Calculated properties

Crystal  Case  Theory  Remark  Log10 of the rate constant of the reaction from the adsorbed state in s⁻¹ (250 °C)
aminated m-HfO$_2$(001) with 3.8 bridging NH$_2$/nm² and 3.8 bridging OH/nm²  reaction O-H* + HfCl4 → O-HfCl3* + HCl at a full inhibitor layer of aniline (bound by aniline + NH2* → C6H6N* + NH3; 3.8 per nm²), lateral cell area 1.06 nm², under 10 Pa of gas  transition-state theory on rev-vdW-DF2//r²SCAN+rVV10  not checked against measurements; from a constrained structure, not a true saddle; the slab has a lower form; the true top may be higher; with estimated vibrations  -7.6